According to r²SCAN, BaAu2In2 in Pnma has an In 5p orbital occupancy per atom of 2.4 and a centre of gravity of the occupied In 5p states with respect to the Fermi energy of -2.75 eV.
At the r2SCAN+rVV10 level, monoclinic CsAgOsCl₆ in C2, No. 5 shows a Cl 3p orbital occupancy per atom of 5.4 and a centroid of the occupied Cl 3p PDOS (E<sub>VBM</sub> = 0) of -3.45 eV.
At the r²SCAN level, Ir<sub>2</sub>LaGeAs in No. 129 shows a Ge 4s orbital occupancy per atom of 1.4, a centre of gravity of the occupied Ge 4s states with respect to the Fermi energy of -9.51 eV, a Ge 4p orbital occupancy per atom of 2.8, a centre of gravity of the occupied Ge 4p states with respect to the Fermi energy of -3.98 eV, an As 4s orbital occupancy per atom of 1.5 and a centre of gravity of the occupied As 4s states with respect to the Fermi energy of -12.12 eV.
At the r2SCAN+rVV10 level, Nb<sub>2</sub>Rb<sub>3</sub>AsSe<sub>11</sub> in No. 9 shows a Rb 4p orbital occupancy per atom of 6.0, a centroid of the occupied Rb 4p PDOS (E<sub>VBM</sub> = 0) of -10.51 eV, a Nb 4d orbital occupancy per atom of 4.0, an As 4s orbital occupancy per atom of 1.8, a centroid of the occupied As 4s PDOS (E<sub>VBM</sub> = 0) of -10.55 eV and an As 4p orbital occupancy per atom of 3.0.